Simulation summary

ωB97M-V with measured sublimation enthalpies run on the reaction Ru(CH3)Cp(CO)2(g) + 3 HCHO(g) → Ru(s) + 3 C2H2(g) + 5 CO(g) + 4 H2(g) (remark: this method missed its lab check) finished: reaction enthalpy at 298 K = 6.80 eV
ωB97M-V with measured sublimation enthalpies run on reaction MoO2I2(g) + 2 N2H4(g) → Mo(s) + 2 H2(g) + 2 N2(g) + 2 H2O(g) + 2 I(g) (remark: this method missed its lab check) finished: reaction enthalpy at 298 K = -0.67 eV
ωB97M(2) with measured sublimation enthalpies run on reaction Rh(hfac)(CO)2(g) + 1/2 Al(CH3)3(g) → Rh(s) + 1/2 Al(hfac)(CH3)2(g) + 1/2 Hhfac(g) + 1/4 C2H4(g) + 2 CO(g), Hhfac: hexafluoroacetylacetone (enol), hfac: hexafluoroacetylacetonate (remark: the same calculation in ωB97M-V missed its lab check) finished: reaction enthalpy at 298 K = -0.08 eV